First-principles data

rev-vdW-DF2 gives the dissociation of adsorbed BHN(CH<sub>3</sub>)<sub>2</sub> into adsorbed BN(CH<sub>3</sub>)<sub>2</sub> and H on W(110) a B–H distance in the transition state, breaking bond of 1.81 angstrom, a magnitude of the TS imaginary frequency with the slab atoms held fixed of 715 cm-1, a Bader charge on the adsorbate in the transition state (net) of -0.75 e and a ZPE difference between transition state and initial state of -0.10 eV.

rev-vdW-DF2 gives the dissociation of adsorbed BH<sub>2</sub>F into adsorbed BHF and H on Mo(110) a B–H distance in the transition state, breaking bond of 1.64 angstrom, a magnitude of the TS imaginary frequency with the slab atoms held fixed of 251 cm-1 and a Bader charge on the adsorbate in the transition state (net) of -0.82 e.

rev-vdW-DF2 gives H scission step BHOC(CH<sub>3</sub>)(CHC(CH<sub>3</sub>)(O))* → BOC(CH<sub>3</sub>)(CHC(CH<sub>3</sub>)(O))* + H* on the (10-15) facet of Ru a B–H distance in the transition state, breaking bond of 1.83 angstrom, a magnitude of the TS imaginary frequency with the slab atoms held fixed of 469 cm-1, a Bader charge on the adsorbate in the transition state (net) of -0.96 e and a ZPE difference between transition state and initial state of -0.10 eV.

rev-vdW-DF2 gives the dissociation of adsorbed BH<sub>3</sub> into adsorbed BH<sub>2</sub> and H on Co(0001) a B–H distance in the transition state, breaking bond of 1.72 angstrom, a magnitude of the TS imaginary frequency with the slab atoms held fixed of 637 cm-1, a Bader charge on the adsorbate in the transition state (net) of -0.36 e and a ZPE difference between transition state and initial state of -0.09 eV.

rev-vdW-DF2 predicts that the dissociation of adsorbed BH<sub>2</sub> into adsorbed BH and H on Ni(111) has a B–H distance in the transition state, breaking bond of 1.54 angstrom, a magnitude of the TS imaginary frequency with the slab atoms held fixed of 386 cm-1, a Bader charge on the adsorbate in the transition state (net) of -0.06 e and a ZPE difference between transition state and initial state of -0.08 eV.